RPBE//r²SCAN+rVV10 predicts that the etch step (*Si)SiBr3 → *SiBr + SiBr2(g) (SiBr2 leaving; once the site has reacted with 2 HBr) on Br-terminated Si(100)-(2×1), one Br per dimer atom (1.18 nm² supercell) (remark: r2SCAN+rVV10 missed its lab check on barriers; includes the strain of a crowded layer) has a kinetic barrier of 0.77 eV and an Ea,rev (from the adsorbed products) of 1.75 eV.
ωB97X-D3(BJ) predicts that gaseous Ni(dmap)2⁻ (doublet, anion of: bis(1-dimethylamino-2-propoxo)nickel) has a zero-point energy of 9.321 eV.
optB88-vdW//r²SCAN+rVV10 gives the reaction MoCl5 → MoCl4* + Cl* at a full inhibitor layer of trimethoxy(propyl)silane (bound by Si(nPr)(OMe)3 → SiC6H15O3* + ½ H2; 1.9 per nm²) on bare Ru(0001) surface (surface cell area 1.57 nm²) (remark: not checked against measurements; the inhibitors move aside, over an unknown barrier) an energy change of reaction from isolated reactants to adsorbed products of -3.71 eV.
PBEsol gives a SrTiO3-based perovskite alloy with 1 La on the Sr sublattice and 1 Al on the Ti sublattice per 4 formula units (lowest-energy configuration found, (001) film under +1% biaxial strain, space group P1, pseudocubic axes with a ≤ b) (remark: the same calculation in PBEsol on the r2SCAN+rVV10 structure missed its lab check; for one orientation of the dopants) a high-frequency dielectric constant along a of 5.71, an ion-clamped dielectric constant along b of 5.62 and an ε^∞_cc of 5.71.
optB88-vdW//rev-vdW-DF2 gives the reaction CCCC* → 2 C2* on Al/Co-terminated CoAl(110) (remark: the same calculation in rev-vdW-DF2 missed its lab check) an Ea from the adsorbed reactant of 1.47 eV.
r²SCAN predicts that C segregated at the fcc Cu Σ5 (310)[001] symmetric tilt GB (interstitially segregated, 2.47 solute atoms per square nanometre) has a nearest-neighbor C-Cu distance (shortest) of 1.94 Å, a Bader-analysis charge state of the carbon solute (negative = electrons gained) of -1.05 e and a change in grain boundary normal expansion with respect to the clean boundary of 0.11 Å.
r²SCAN predicts that B on Si's site next to interstitial Li in alpha-quartz SiO2 (space group P3221) (charge 0, C1 but nearly C2 symmetry, local vibrational mode: the 4th highest of 4, in a phonon gap) (remark: its lab check passed, but had no case like this; may lie within the host's longitudinal optical band) has a ¹¹B→¹⁰B isotope shift of the harmonic frequency for the defect's B atom of 29.1 cm-1.
rev-vdW-DF2 gives CH3CCCCH2 adsorbed on Al/Rh-terminated RhAl(110) (remark: this method missed its lab check) a formation energy referenced to gas-phase CH4 and H2 of 5.83 eV.
r²SCAN predicts that an O atom (bonded to 3 In; 3.18 Å from the defect) at interstitial H (charge -1; as a hydroxyl; nearest metals In at 2.6 Å, In at 2.6 Å, Ga at 2.7 Å, Ga at 2.8 Å and In at 2.8 Å) in low-density a-InGaZnO4 model with ρ = 5.24 g·cm⁻³ (remark: not checked against measurements; a learned potential made the glass; metals trap two of the electrons, and in HSE06 such forms are almost never as stable as charge +1; without the cell's charged background, about 0.2 eV higher per unit of positive charge; with the core hole its sign may differ) has a ΔEB(O 1s, initial state) with respect to the pristine-film O average of 0.04 eV and an initial-state ΔBE(O 1s) vs. the same atom without the defect of -0.09 eV.
PBEsol predicts that Au7Ge2K4 (space group R-3m) (structure optimized with r2SCAN) has a ρλ along the a axis at constant λ of 50.9 ×10⁻¹⁶ Ω m², a resistivity–mean free path product for transport along c, constant-λ approximation of 29.5 ×10⁻¹⁶ Ω m² and a ρλ (constant λ, from direction-averaged σ) of 41.0 ×10⁻¹⁶ Ω m².
rev-vdW-DF2 predicts that the reaction SiBrCl2* → SiBrCl* + Cl* on Si-terminated hexagonal MoSi2(10-11) (remark: not checked against measurements) has a ΔEr (each adsorbed species calculated separately) of -0.88 eV.
RPBE//rev-vdW-DF2 gives atomic H adsorbed on Al-terminated θ-CuAl2(001) precovered with 2.2 acac per nm² (1.83 nm² cell, acac: acetylacetonate) (remark: the same calculation in rev-vdW-DF2 missed its lab check on clean surfaces; the layer has a lower arrangement that the search missed; the clean surface's cell may differ in width) a coverage-induced change in adsorption energy from the clean surface (positive if weaker) of -0.08 eV.
r²SCAN gives an In atom (bonded to 4 O; to 5 O without the defect; 3.72 Å from the defect) at interstitial H (charge -1; as H on metal; nearest metals Ga at 1.7 Å, Ga at 1.8 Å, In at 2.7 Å, Zn at 3.0 Å and Ga at 3.3 Å) in a-InGaZnO (In:Ga:Zn = 2:1:2) (remark: such values missed their lab check, which had only other elements; a learned potential made the glass; usually not the lowest form at this charge) a ¹¹⁵In C_Q of -189 MHz and an EFG tensor asymmetry of 0.37.
ωB97X-D3(BJ) predicts that the gas-phase ligand exchange Cu(iPr-amd) + AlH3 → CuH + AlH2(iPr-amd) (iPr-amd: N,N'-diisopropylacetamidinate) has a Cu-H bond length in the first product (bond formed by the reaction) of 1.49 Å, a Mayer bond order of the first product's new copper–hydrogen bond of 1.02, a first product's Hirshfeld charge on copper of 0.20 e, a newly formed Al–N bond distance in product 2 of 1.93 Å, a Mayer's bond order for the new aluminum-nitrogen bond in the second-listed product of 1.34 and a Hirshfeld charge on Al in the second product of 0.36 e.
rev-vdW-DF2//r²SCAN+rVV10 predicts that the reaction NH3 → NH2* + H* (dissociative adsorption) on bare Mo(110) (1.12 nm² cell) (remark: not checked against measurements) has an adsorption energy of the reactant before it reacts (negative values mean binding) of -1.12 eV, an E(product) − E(separated reactants) of -1.86 eV and a reaction energy at the most stable site found, from separated reactants to product of -1.96 eV.
LC-ωPBE-D3(BJ)/SMD//B3LYP-D4 with no outer waters and a literature proton hydration energy predicts that the ionization of [AlCl(H2O)5]²⁺ in water to H⁺ and the conjugate base [AlCl(OH)(H2O)4]⁺ (remark: the same calculation in ωB97M-V/SMD missed its lab check; the method's mean absolute error on like measurements is 4.1 log units) has a dissociation constant (pKa, 25 °C) of 1.2.